AlIr4Y2Si3 (P-4m2); DFT-r2SCAN; spectral reflectance R(λ) at 450 nm 49 %; spectral reflectance R(λ) at 550 nm 48 %; spectral reflectance R(λ) at 633 nm 53 %; spectral reflectance R(λ) at 650 nm 53 %
Sn3SbTe2 (I4mm); r2SCAN+rVV10; spectral reflectance R(λ) at 450 nm 74 %; spectral reflectance R(λ) at 550 nm 70 %; spectral reflectance R(λ) at 633 nm 77 %; spectral reflectance R(λ) at 650 nm 77 %